Computed values

Bi2 Ca1 Mg2(10-10) slab (P-3m1), top layer a half-occupied layer of Ca, then MgBi, from the bulk band edges by r2SCAN+rVV10 → electron affinity χ 2.16 eV
Nb2 Pt1 Ru1 Sn2(101) slab (I-42d), top layer a half-occupied layer of Pt, then NbSn and Pt, from the bulk band edges by HSE06 → electron affinity χ 3.72 eV
Ag1 F6 Sb1 Se2(100) slab (C2/c), top layer Se, then F, from the bulk band edges by HSE06 → electron affinity χ 3.70 eV
Ca3 I3 P1(110) slab (I4_132), top layer a half-occupied layer of Ca2I4, then PI3, from the bulk band edges by HSE06 → electron affinity χ 2.70 eV
C18H10Cl8CuF4N2S2 (P-1), (10-1) surface, ending in H over Cl, from the bulk band edges by HSE06 → electron affinity χ 3.25 eV
AgMg2GaTe4 (I-42m), (110) surface, ending in Te over 2 Mg, from the bulk band edges by HSE06 → electron affinity χ 3.76 eV
O3 Rh1 Sc1(10-1) slab (P2_1/c), top layer a half-occupied layer of O, then Sc, from the bulk band edges by HSE06 → electron affinity χ 2.81 eV
CsNH2SO3 (P21/c), (001) surface, ending in half a plane of H over HO, from the bulk band edges by r²SCAN → electron affinity χ 0.23 eV
Cs2 Ge2 Se5(110) slab (C2/c), top layer Se, then Cs, from the bulk band edges by r2SCAN+rVV10 → electron affinity χ 3.07 eV
Ca8 Sb6 Sr1(0001) slab (R-3), top layer 3 Ca, then 3 Sb, from the bulk band edges by r2SCAN+rVV10 → electron affinity χ 1.77 eV
Cl3 H6 O6 Rb3 Te1(11-20) slab (R-3c), top layer Cl, then 2 Rb, from the bulk band edges by r²SCAN → electron affinity χ 2.11 eV
Cs1 Cu1 Se3 U1(010) slab (Cmcm), top layer Cs, then 2 Se, from the bulk band edges by r2SCAN+rVV10 → electron affinity χ 1.97 eV